SG4 predicts that the (110) facet of Fr2KYBr6 in Fm-3m (8.2 Å film) has a calculated band gap of 4.06 eV.